Computed values

Formula & Space group & Method & Result \\
\hline
PdSr2LiH5 & Pmmm, orthorhombic & DFT-r2SCAN & phonon-limited resistivity at 300 K along the best direction in r2SCAN 37.80 μΩ cm; ratio of the highest to the lowest resistivity by direction in r2SCAN 3.71; phonon-limited resistivity at 77 K by Ziman's formula in r2SCAN 4.23 μΩ cm; rise of the phonon-limited resistivity with temperature at 300 K 0.539 % per K; Drude lifetime of the electrons at 300 K in r2SCAN 9.6 fs; plasma energy in r2SCAN 3.08 eV \\
LaCoBeP2 & I-4m2 & DFT-r2SCAN & phonon-limited resistivity at 300 K along the best direction in r2SCAN 40.51 μΩ cm; ratio of the highest to the lowest resistivity by direction in r2SCAN 1.43; phonon-limited resistivity at 77 K by Ziman's formula in r2SCAN 6.85 μΩ cm; rise of the phonon-limited resistivity with temperature at 300 K 0.37 % per K; Drude lifetime of the electrons at 300 K in r2SCAN 7.1 fs; plasma energy in r2SCAN 3.90 eV \\
BeScC & P-6m2, hexagonal & DFT-r2SCAN & phonon-limited resistivity at 300 K along the best direction in r2SCAN 13.28 μΩ cm; ratio of the highest to the lowest resistivity by direction in r2SCAN 1.14; phonon-limited resistivity at 77 K by Ziman's formula in r2SCAN 0.55 μΩ cm; rise of the phonon-limited resistivity with temperature at 300 K in r2SCAN 0.51 % per K; Drude lifetime of the electrons at 300 K in r2SCAN 13.9 fs; plasma energy in r2SCAN 4.94 eV \\
MgRh2Si & Fm-3m & DFT-r2SCAN & phonon-limited resistivity at 300 K along the best direction in r2SCAN 6.51 μΩ cm; ratio of the highest to the lowest resistivity by direction in r2SCAN 1; phonon-limited resistivity at 77 K by Ziman's formula in r2SCAN 0.81 μΩ cm; rise of the phonon-limited resistivity with temperature at 300 K in r2SCAN 0.38 % per K; Drude lifetime of the electrons at 300 K in r2SCAN 34.6 fs; plasma energy in r2SCAN 4.66 eV \\
Y3MgN & Pm-3m & DFT-r2SCAN & phonon-limited resistivity at 300 K along the best direction in r2SCAN 142.64 μΩ cm; ratio of the highest to the lowest resistivity by direction in r2SCAN 1; phonon-limited resistivity at 77 K by Ziman's formula in r2SCAN 28.32 μΩ cm; rise of the phonon-limited resistivity with temperature at 300 K in r2SCAN 0.35 % per K; Drude lifetime of the electrons at 300 K in r2SCAN 11.5 fs; plasma energy in r2SCAN 1.73 eV \\
BeCuSi & P4/nmm, tetragonal & DFT-r2SCAN & phonon-limited resistivity at 300 K along the best direction in r2SCAN 6.60 μΩ cm; ratio of the highest to the lowest resistivity by direction in r2SCAN 2.04; phonon-limited resistivity at 77 K by Ziman's formula in r2SCAN 1.01 μΩ cm; rise of the phonon-limited resistivity with temperature at 300 K 0.40 % per K; Drude lifetime of the electrons at 300 K in r2SCAN 9.6 fs; plasma energy in r2SCAN 8.02 eV \\
SnIrTh & P-62m, hexagonal & DFT-r2SCAN & phonon-limited resistivity at 300 K along the best direction in r2SCAN 25.97 μΩ cm; ratio of the highest to the lowest resistivity by direction in r2SCAN 2.71; phonon-limited resistivity at 77 K by Ziman's formula in r2SCAN 9.68 μΩ cm; rise of the phonon-limited resistivity with temperature at 300 K in r2SCAN 0.342 % per K; Drude lifetime of the electrons at 300 K 18.9 fs; plasma energy in r2SCAN 2.40 eV \\
Ba2As & R-3m & DFT-r2SCAN & phonon-limited resistivity at 300 K along the best direction in r2SCAN 15.84 μΩ cm; ratio of the highest to the lowest resistivity by direction in r2SCAN 8.7; phonon-limited resistivity at 77 K by Ziman's formula in r2SCAN 4.83 μΩ cm; rise of the phonon-limited resistivity with temperature at 300 K in r2SCAN 0.342 % per K; Drude lifetime of the electrons at 300 K in r2SCAN 60.7 fs; plasma energy in r2SCAN 1.89 eV \\